Simulation summary

Crystal  Case  Functional  Remark  Infrared intensity (per cell, field normal to the surface) [km/mol]
a-InGaZnO₄ (6.9 OH/nm²)  band of the bend of OH bonded to Ga (the lower in wavenumber of 2 such; one mode per cell) at the reacting site before the step O-H* + Si(OEt)4 → O-Si(OEt)3* + EtOH, A_cell = 1.2 nm²  GGA-PBEsol  not checked against measurements; one small patch, and a learned potential made the glass  23
(101) surface of α-cristobalite SiO₂ with 4.9 Q³ silanols/nm²  band of the C-O stretch of O bonded to C and Hf (mixed with the Si-O stretch of O bonded to Hf and Si; the lower in wavenumber of 2 such; one mode per cell) at the reacting site after the step O-HfCl3* + iPrOH → O-HfCl2(OiPr)* + HCl (earlier: HfCl4 binds at O-H and loses Cl as HCl), A_cell = 1.6 nm²  rev-vdW-DF2  not checked against measurements; the product may have lower forms  270
clean Si(001)-2×1  band of the Si-O stretch of OH bonded to Si (mixed with the motion of the slab's own bonds; bend of OH bonded to Si; one mode per cell) at the reacting site after the step H2O(g) → OH* + H* (at the two atoms of one dimer (bare Si and bare Ge)), 2.4 nm² cell  r2SCAN+rVV10  not checked against measurements; the product may have lower forms  0.6
β-Si₃N₄(0001) with 6.0 NH₂/nm² and 6.0 NH/nm²  band of the symmetric C-H stretch of CH3 bonded to C (one mode per cell) at the reacting site after the step N-H* + Si(nPr)(OMe)3 → N-Si(nPr)(OMe)2* + MeOH, A_cell = 1.5 nm²  GGA-PBEsol  not checked against measurements; the product may have lower forms  1.9